First-principles data

[r2SCAN] Ga₂Lu₂N₇Sc₃ (space group I4mm, No. 107): CBM effective mass = 0.22 m_0